## bare (110)-oriented tungsten surface, surface W atom (bonded to H and 10 W, and to C of the adsorbate; level with the adsorbate-free surface's top heavy atom; one of 2 alike) beside the adsorbed product of the step SiMe3* → SiMe2* + Me* (earlier: SiMe3(NMe2) dissociates at its bond to NMe2), coverage 0.88 per nm²
r²SCAN+rVV10 results
remark: the product may have lower forms
internuclear distance of the tungsten-hydrogen bond: 2.19 Å
smallest bond length d(W–W): 2.68 Å
longest W–W bond length: 3.19 Å
surface–adsorbate W–C bond length: 2.44 Å

## dissociation of adsorbed AlHBr into AlBr* and H* on Al-terminated Al3Ti(110)
RPBE//rev-vdW-DF2 results
ETS − EIS, with the adsorbed reactant as initial state: 0.35 eV

## single gas-phase pair of neutral Ne and Ga atoms, lowest electronic state found, spin-unrestricted
scalar-relativistic r²SCAN results
number of spin-up minus spin-down electrons with the atoms 0.45 Å apart: 1
number of spin-up minus spin-down electrons with the atoms 0.5 Å apart: 3
number of spin-up minus spin-down electrons with the atoms 0.6 Å apart: 3
number of spin-up minus spin-down electrons with the atoms 0.7 Å apart: 3
number of spin-up minus spin-down electrons with the atoms 0.8 Å apart: 1
number of spin-up minus spin-down electrons with the atoms 0.9 Å apart: 1

## zinc-blende SiGe in F-43m, interstitial Si, an ordered alloy, charge -1, spin 1/2, about C1 symmetry, nucleus: Si with 4 Ge at 2.38 to 2.40 Å, 5.17 Å from the atom with the most spin, the lower in isotropic coupling's size of 2 such
PBEsol on HSE06 geometries results
remark: the state is in doubt; probably depends on the cell's size; the isotropic part lacks core polarization
Si-29 contact hyperfine constant: -40.7 MHz
silicon-29 dipolar hyperfine coupling constant (A∥ − A_iso)/2: -0.45 MHz

## Ca(OH)(g) dissociating to Ca(g) and OH(g)
CCSD(T)//ωB97X-D3(BJ) results
remark: not checked against measurements
bond dissociation energy at 0 K: 4.06 eV

## amorphous HfO2 with 6.7 OH per nm², inhibitor layer of butanethiol (bound by BuSH + OH* → C4H9S* + H2O), 1.19 nm² cell
r²SCAN+rVV10 results
remark: this method missed its lab check on layers' densities and losses; one patch of a glass that a learned potential made
saturation uptake per unit area, until sites run out or further molecules gain over 0.6 eV less than the first: 3.3 molecules per nm²

## alpha-Al2O3, Ni interstitial defect (Ni_i), charge 0, atom: Al with 5 O at 1.77 to 2.05 Å and 1 Ni at 2.15 Å, 2.2 Å from the defect
r²SCAN ΔSCF results
remark: such values missed their lab check, which had only other elements
change in aluminum 2p binding energy from its perfect-crystal value: -0.58 eV
Al 2p initial-state CLS vs. defect-free bulk: -0.21 eV
screening contribution to the Al 2p binding-energy shift with respect to the pristine crystal: -0.37 eV

## wet-etch step in which aqueous F⁻ breaks the Si-O bond of the SiO2 cluster model Si(OH)3-OSi(OH)3, no further explicit waters, etchant at 1 mol/L, associative path
ωB97M-V/SMD//B3LYP-D4 results
remark: this method missed its lab check; with so few waters the separated reactants lie too high, so the etchant seems too reactive
electronic energy ΔE of the prereaction complex referenced to the free reactants: -94.8 kJ/mol
electronic energy of TS1 (Si–F bond formation) relative to the isolated reactants: -77.8 kJ/mol
electronic energy of the intermediate (IM, adduct) relative to the separated-reactant asymptote: -103.0 kJ/mol
relative electronic energy of TS2 (Si-O scission, separated reactants as zero): -58.5 kJ/mol
electronic energy of the exit-channel complex relative to the separated-reactant asymptote: -73.5 kJ/mol